r2SCAN+rVV10 predicts that trigonal PdScAlTe5 [P-3m1] has a magnetic moment per atom of 0.00 Bohr magnetons per atom. HSE predicts that B6Se [R-3m] has a theoretical band gap of 0.66 eV. PBEsol+DMFT at 600 K with a fixed double counting, paramagnetic gives orthorhombic LaPdSb3 [Pbcm] an energy gap from paramagnetic DMFT of 0.0 eV, a DMFT quasiparticle mass enhancement m*/mb of 1.00, a linear specific-heat coefficient γ (DMFT, per f.u.) of 3.4 mJ/(mol K²), a maximum instantaneous local moment along a single axis (DMFT) of 0.73 μ_B and a max. long-lived local moment mz (DMFT, PM phase) of 0.00 μ_B. r²SCAN gives YCuOSe [P4/nmm] a formation enthalpy of -2.18 eV per atom. r²SCAN gives monoclinic Bi3OsO7 [P21] a formation enthalpy of -1.25 eV per atom. r2SCAN+U gives tetragonal AlV2O4 [P4122] a largest local moment of 2.11 μ_B, a saturation magnetic polarisation Js of 0.00 T and an E(lowest non-FM order) − E(FM) of -65 meV per magnetic atom. GGA-PBEsol predicts that NbV2In [Fm-3m] has a density ρ of 7.98 g/cm^3 and a decomposition energy (negative if stable) of 111 meV atom⁻¹. r²SCAN predicts that a monoclinic Li2Mn2GaTe5(001) slab [P21] has a surface formation energy of 0.29 J m⁻². r²SCAN predicts that Pr2RhPt3 [R-3m] has a partial density of platinum d states at the Fermi energy of 0.47 per eV per Pt atom. r²SCAN predicts that rhombohedral AlHf3N5 [R-3m] has a density ρ of 9.61 g/cm^3, a decomposition energy (negative if stable) of 145 meV atom⁻¹, a cohesive energy (E_coh) of 6.86 eV per atom and a total DOS at the Fermi energy of 0.04 per eV per atom. r²SCAN predicts that Ti7WN8 [Fm-3m] has a G of 193 GPa and a Young's modulus E of 478 GPa. Experiment gives Rb2Te (phase not stated) an ionisation energy of 3.7 eV (photoemission threshold). r2SCAN+rVV10 predicts that the (111) surface of antifluorite Rb2Te [Fm-3m] has an ionization potential (IP) of 3.43 eV. r²SCAN gives triclinic ZnTa2O5 [P1] a formation enthalpy of -2.67 eV per atom. r2SCAN+rVV10 gives Ti2RuO7 [P21/c] a formation enthalpy of -2.37 eV per atom. r2SCAN+U predicts that tetragonal CoPdZrO6 [P42nm] has a largest local moment of 0.93 μ_B, a saturation magnetic polarisation Js of 0.00 T and an E(lowest non-FM order) − E(FM) of -2 meV per magnetic atom. r²SCAN predicts that an orthorhombic NiPd2(101) slab [Immm] has a surface formation energy of 1.53 J m⁻². r²SCAN gives triclinic YZn2MoO6 [P1] a density ρ of 5.82 g/cm^3, a decomposition energy (negative if stable) of 146 meV atom⁻¹ and a cohesive energy (E_coh) of 5.25 eV per atom. r2SCAN+rVV10 gives tetragonal Hf2S5 [P42/nmc] a magnetic moment per atom of 0.00 Bohr magnetons per atom. r2SCAN+DMFT at 600 K with a fixed double counting gives hexagonal MoMnRh6 [P-6m2] (double counting: fixed, bands: r2scan, kelvin: 600) a spectral weight on magnetic ions normalised to the total at the poorer edge of the DMFT energy gap, assigned 0 if there is no gap or a broad band sets it of 0.00 %. r2SCAN+U gives monoclinic Co3AuO6 [P21/c] a theoretical Eg^dir of 0.24 eV. HSE predicts that monoclinic CuNi2O4 [C2/c] has a cell volume per atom of 10.1 Å³/atom. r²SCAN predicts that a monoclinic Be4Ni3Al5O16(20-1) slab [C2/m] has a surface formation energy of 1.74 J m⁻². In experiments on ZnGeAs2 (I-42d), the formation enthalpy is -73.2 kJ/mol. r2SCAN+rVV10 gives cubic ZnGeAs2 [F-43m] a formation enthalpy of -0.13 eV per atom. r2SCAN+rVV10 gives monoclinic Zn2InCrS5 [Cm] a density ρ of 4.28 g/cm^3, a decomposition energy (negative if stable) of 49 meV atom⁻¹ and a cohesive energy (E_coh) of 3.71 eV per atom. HSE gives hexagonal Fe3In5O12 [P-6m2] a theoretical band gap of 2.27 eV. r²SCAN gives Ca2Pd2O5 [Pm] a formation enthalpy of -1.77 eV per atom. r2SCANh gives Be2B2O5 [C2] a theoretical Eg^dir of 8.13 eV, a density ρ of 3.22 g/cm^3 and a decomposition energy (negative if stable) of 78 meV atom⁻¹. r²SCAN gives monoclinic GaMo3N5 [Cm] a cell volume per atom of 10.6 Å³/atom. HSE predicts that trigonal CaCl2F12 [P-3] has a theoretical band gap of 4.98 eV. r²SCAN predicts that W4CrFePtCu [P4/nmm] (remark: the magnetic order is undecided) has a largest local moment of 3.07 μ_B, a saturation magnetic polarisation Js of 0.00 T, an unsigned degree of spin polarisation at EF of 0.00 % and an E(lowest non-FM order) − E(FM) of -181 meV per magnetic atom. r²SCAN gives MgZnBe4N4 [C2/m] a magnetic moment per atom of 0.00 Bohr magnetons per atom. r2SCAN+rVV10 predicts that rhombohedral SnIr2O6 [R-3m] has a density ρ of 9.23 g/cm^3, a decomposition energy (negative if stable) of 296 meV atom⁻¹, a cohesive energy (E_coh) of 4.99 eV per atom and a total DOS at the Fermi energy of 0.41 per eV per atom.